[DFT-r2SCAN] NiCu6Zn12 (R-3): avg. Bader charge (Ni) = -0.30 e, avg. Bader charge (Cu) = -0.19 e, avg. Bader charge (Zn) = 0.12 e
[r2SCAN+U] Li5Ni3Co2O10 (P-1): nickel 3d occupation number per atom = 8.2, occupied Ni 3d band center relative to the valence band maximum = -3.10 eV, cobalt 3d occupation number per atom = 6.9, occupied Co 3d band center relative to the valence band maximum = -3.80 eV, oxygen 2p occupation number per atom = 5.1, occupied O 2p band center relative to the valence band maximum = -3.21 eV
[DFT-r2SCAN] BaPd4Pt (Cmmm): calculated Eg = 0.00 eV
[r2SCAN shifted to the HSE06 gap with spin–orbit coupling] SrBi2O(BO3)2 (P6_3/m): E_onset (direct absorption, α = 1/μm) = 3.41 eV, calculated absorption edge offset above Eg = 0.02 eV, E_onset (direct absorption, α = 10/μm) = 3.49 eV, absorption coefficient at 589 nm from direct transitions = 0.00 per μm, maximum theoretical PV efficiency for a 0.5-micrometer-thick absorber (direct absorption only) = 1.6 %